Simulation summary

| compound | system | method | remark | elastic constant C44 [GPa] | elastic constant C55 [GPa] | elastic constant C66 [GPa] |
|---|---|---|---|---|---|---|
| Hf₀.₅Zr₀.₅O₂:La (Pca2₁, 6.25% cation-site substitution, 1.56% of O sites vacant for charge balance) | one Hf₁₅Zr₁₅La₂O₆₃ quasi-random supercell as a single-domain (111) film, equibiaxial strain of +3%, Voigt axes set with 1 on the long axis and 3 on the polarization vector counted from the fluorite structure | DFT (LDA) | not checked against measurements | 71 | 44 | 75 |
| polar orthorhombic (Pca21) Hf₀.₅Zr₀.₅O₂ with Sc on 6.25% of the cation sites and Ta on 6.25% of the cation sites | fully relaxed (zero stress), one Hf₁₄Zr₁₄Sc₂Ta₂O₆₄ SQS realization, single ferroelectric domain, Voigt axes 1 ∥ long lattice vector and 3 ∥ P counted from fluorite | DFT-HSE06 | not checked against measurements | 93 | 85 | 127 |
| polar orthorhombic (Pca21) ZrO2 | (111) film at -2% biaxial strain, single domain, axis 1 the long one and 3 along the polarization as counted from fluorite | DFT-PBEsol | not checked against measurements | 85 | 94 | 131 |
| polar o-phase of HfO₂ (Pca2_1) with Si substituting 3.12% of the cations and 3.12% of the O sites left vacant without charge compensation | fully relaxed (zero stress), one Hf₃₁SiO₆₂ SQS realization, single ferroelectric domain, Voigt axes 1 ∥ long lattice vector and 3 ∥ P counted from fluorite | DFT-PBEsol | not checked against measurements | 89 | 86 | 123 |
| polar orthorhombic (Pca21) ZrO₂ with La on 6.25% of the cation sites and Ta on 6.25% of the cation sites | fully relaxed (zero stress), one Zr₂₈La₂Ta₂O₆₄ SQS realization, single ferroelectric domain, Voigt axes 1 ∥ long lattice vector and 3 ∥ P counted from fluorite | r²SCAN+rVV10 | not checked against measurements | 83 | 81 | 116 |
| polar Pca2₁ orthorhombic HfO₂ | (011)-oriented film, ε = 0% (biaxial), monodomain, x1 along the long cell axis, x3 along P referenced to fluorite | DFT-r2SCAN | not checked against measurements | 98 | 94 | 138 |
| Hf₀.₅Zr₀.₅O₂:Ca (Pca2₁, 6.25% cation-site substitution, 3.12% of O sites vacant for charge balance) | one Hf₁₅Zr₁₅Ca₂O₆₂ quasi-random supercell as a single-domain (001) film, equibiaxial strain of -2%, Voigt axes set with 1 on the long axis and 3 on the polarization vector counted from the fluorite structure | DFT (LDA) | not checked against measurements | 81 | 79 | 116 |
| polar orthorhombic (Pca21) Hf0.5Zr0.5O2 with Ti on 18.8% of the cation sites | stress-free, one quasi-random Hf13Zr13Ti6O64 cell, single domain, axis 1 the long one and 3 along the polarization as counted from fluorite | DFT-PBEsol | not checked against measurements | 75 | 61 | 111 |
| polar orthorhombic (Pca21) HfO2 with Ba on 3.12% of the cation sites and compensating vacancies on 1.56% of the O sites | (111) film at -1% biaxial strain, one quasi-random Hf31BaO63 cell, single domain, axis 1 the long one and 3 along the polarization as counted from fluorite | r²SCAN+rVV10 | not checked against measurements | 97 | 98 | 133 |
| polar orthorhombic (Pca21) ZrO₂ with Ti on 6.25% of the cation sites | one Zr₃₀Ti₂O₆₄ quasi-random supercell as a single-domain (111) film, equibiaxial strain of +3%, Voigt axes set with 1 on the long axis and 3 on the polarization vector counted from the fluorite structure | r²SCAN+rVV10 | not checked against measurements; the polar phase is strongly distorted | 66 | -19 | 65 |
| Hf₀.₅Zr₀.₅O₂:Mg (Pca2₁, 3.12% cation-site substitution, 1.56% of O sites vacant for charge balance) | fully relaxed (zero stress), one Zr₁₆Hf₁₅MgO₆₃ SQS realization, single ferroelectric domain, Voigt axes 1 ∥ long lattice vector and 3 ∥ P counted from fluorite | DFT-r2SCAN | not checked against measurements | 85 | 79 | 118 |
| polar orthorhombic (Pca21) ZrO₂ with Y on 12.5% of the cation sites and Ta on 12.5% of the cation sites | fully relaxed (zero stress), one Zr₂₄Y₄Ta₄O₆₄ SQS realization, single ferroelectric domain, Voigt axes 1 ∥ long lattice vector and 3 ∥ P counted from fluorite | DFT-HSE06 | not checked against measurements | 84 | 70 | 113 |
| HfO₂:Ca (Pca2₁, 3.12% cation-site substitution, 1.56% of O sites vacant for charge balance) | one Hf₃₁CaO₆₃ quasi-random supercell as a single-domain (111) film, equibiaxial strain of +1%, Voigt axes set with 1 on the long axis and 3 on the polarization vector counted from the fluorite structure | DFT-PBEsol | not checked against measurements | 83 | 77 | 113 |
| polar orthorhombic (Pca21) Hf₀.₅Zr₀.₅O₂ with Ti on 6.25% of the cation sites | one Hf₁₅Zr₁₅Ti₂O₆₄ quasi-random supercell as a single-domain (111) film, equibiaxial strain of -3%, Voigt axes set with 1 on the long axis and 3 on the polarization vector counted from the fluorite structure | r²SCAN+rVV10 | not checked against measurements | 94 | 105 | 145 |
| HfO₂:Sr (Pca2₁, 6.25% cation-site substitution, 3.12% of O sites vacant for charge balance) | one Hf₃₀Sr₂O₆₂ quasi-random supercell as a single-domain (111) film, equibiaxial strain of 0%, Voigt axes set with 1 on the long axis and 3 on the polarization vector counted from the fluorite structure | DFT-PBEsol | not checked against measurements | 85 | 76 | 105 |
| HfO₂:Y (Pca2₁, 6.25% cation-site substitution, 1.56% of O sites vacant for charge balance) | fully relaxed (zero stress), one Hf₃₀Y₂O₆₃ SQS realization, single ferroelectric domain, Voigt axes 1 ∥ long lattice vector and 3 ∥ P counted from fluorite | DFT-HSE06 | not checked against measurements | 92 | 79 | 120 |
| substoichiometric polar Pca2_1 HfO₂ with uncompensated oxygen vacancies occupying 1.56% of the O sublattice | (111) film, ε_biaxial = 0%, Hf₃₂O₆₃ per cell, monodomain, long axis ∥ x_1, P (vs. fluorite) along +x_3 | DFT (LDA) | not checked against measurements | 96 | 102 | 145 |
| HfO₂:Ba (Pca2₁, 6.25% cation-site substitution, 3.12% of O sites vacant for charge balance) | one Hf₃₀Ba₂O₆₂ quasi-random supercell as a single-domain (001) film, equibiaxial strain of +2%, Voigt axes set with 1 on the long axis and 3 on the polarization vector counted from the fluorite structure | r²SCAN+rVV10 | not checked against measurements | 83 | 61 | 86 |
| polar orthorhombic (Pca21) ZrO2 with Ce on 6.25% of the cation sites, with the dopants filling adjacent cation planes in turn, normal to the polar phase's b axis | stress-free, Zr30Ce2O64 cell, single domain, axis 1 the long one and 3 along the polarization as counted from fluorite | DFT (LDA) | not checked against measurements | 84 | 89 | 123 |
| polar orthorhombic (Pca21) ZrO2 with La on 6.25% of the cation sites, Ce on 3.12% of the cation sites and compensating vacancies on 1.56% of the O sites | stress-free, one quasi-random Zr29La2CeO63 cell, single domain, axis 1 the long one and 3 along the polarization as counted from fluorite | DFT (LDA) | not checked against measurements | 78 | 74 | 105 |
| Hf₀.₅Zr₀.₅O₂:B (Pca2₁, 12.5% cation-site substitution, 3.12% of O sites vacant for charge balance) | fully relaxed (zero stress), one Hf₁₄Zr₁₄B₄O₆₂ SQS realization, single ferroelectric domain, Voigt axes 1 ∥ long lattice vector and 3 ∥ P counted from fluorite | DFT (LDA) | not checked against measurements | 63 | 67 | 72 |
| polar orthorhombic (Pca21) ZrO2 with Ca on 3.12% of the cation sites and compensating vacancies on 1.56% of the O sites | (001) film at +3% biaxial strain, one quasi-random Zr31CaO63 cell, single domain, axis 1 the long one and 3 along the polarization as counted from fluorite | r²SCAN+rVV10 | not checked against measurements | 72 | 42 | 77 |
| polar Pca2₁ phase of Hf₀.₅Zr₀.₅O₂ with 3.12 cat.% La and F on 1.56% of anion sites | fully relaxed (zero stress), one Zr₁₆Hf₁₅LaO₆₃F SQS realization, single ferroelectric domain, Voigt axes 1 ∥ long lattice vector and 3 ∥ P counted from fluorite | r²SCAN+rVV10 | not checked against measurements | 90 | 89 | 126 |
| polar orthorhombic (Pca21) ZrO2 with La on 6.25% of the cation sites and compensating vacancies on 1.56% of the O sites | (111) film at +1% biaxial strain, one quasi-random Zr30La2O63 cell, single domain, axis 1 the long one and 3 along the polarization as counted from fluorite | r²SCAN+rVV10 | not checked against measurements | 78 | 69 | 99 |
| polar orthorhombic (Pca21) HfO2 with uncompensated vacancies on 3.12% of the O sites | (111) film at 0% biaxial strain, Hf32O62 cell, single domain, axis 1 the long one and 3 along the polarization as counted from fluorite | DFT-PBEsol | not checked against measurements | 90 | 93 | 133 |
| Hf₀.₅Zr₀.₅O₂:Mg (Pca2₁, 6.25% cation-site substitution, 3.12% of O sites vacant for charge balance) | one Hf₁₅Zr₁₅Mg₂O₆₂ quasi-random supercell as a single-domain (001) film, equibiaxial strain of -2%, Voigt axes set with 1 on the long axis and 3 on the polarization vector counted from the fluorite structure | r²SCAN+rVV10 | not checked against measurements | 74 | 84 | 115 |
| polar orthorhombic (Pca21) Hf₀.₅Zr₀.₅O₂ with Ca on 6.25% of the cation sites and Nb on 12.5% of the cation sites | fully relaxed (zero stress), one Hf₁₃Zr₁₃Nb₄Ca₂O₆₄ SQS realization, single ferroelectric domain, Voigt axes 1 ∥ long lattice vector and 3 ∥ P counted from fluorite | DFT-PBEsol | not checked against measurements | 78 | 80 | 117 |
| polar orthorhombic (Pca21) HfO2 with Y on 6.25% of the cation sites, Si on 3.12% of the cation sites and compensating vacancies on 1.56% of the O sites | stress-free, one quasi-random Hf29Y2SiO63 cell, single domain, axis 1 the long one and 3 along the polarization as counted from fluorite | DFT (LDA) | not checked against measurements | 75 | 77 | 119 |
| Hf₀.₅Zr₀.₅O₂:Ga (Pca2₁, 12.5% cation-site substitution, 3.12% of O sites vacant for charge balance) | one Hf₁₄Zr₁₄Ga₄O₆₂ quasi-random supercell as a single-domain (001) film, equibiaxial strain of -2%, Voigt axes set with 1 on the long axis and 3 on the polarization vector counted from the fluorite structure | DFT (LDA) | not checked against measurements | 70 | 60 | 86 |
| Y-doped ferroelectric orthorhombic HfO₂ (Pca2_1, 12.5% of cation sites) with charge-compensating vacancies on 3.12% of the O sites and the dopants successively filling adjacent cation planes perpendicular to the a axis | fully relaxed (zero stress), Hf₂₈Y₄O₆₂ supercell, single ferroelectric domain, Voigt axes 1 ∥ long lattice vector and 3 ∥ P counted from fluorite | DFT-r2SCAN | not checked against measurements | 76 | 71 | 100 |
| polar Pca2₁ phase of ZrO₂ with 12.5 cat.% Y and F on 6.25% of anion sites | fully relaxed (zero stress), one Zr₂₈Y₄O₆₀F₄ SQS realization, single ferroelectric domain, Voigt axes 1 ∥ long lattice vector and 3 ∥ P counted from fluorite | DFT-HSE06 | not checked against measurements | 81 | 75 | 107 |
| ZrO₂:Sb (Pca2₁, 6.25% cation-site substitution, 1.56% of O sites vacant for charge balance) | fully relaxed (zero stress), one Zr₃₀Sb₂O₆₃ SQS realization, single ferroelectric domain, Voigt axes 1 ∥ long lattice vector and 3 ∥ P counted from fluorite | r²SCAN+rVV10 | not checked against measurements | 83 | 83 | 112 |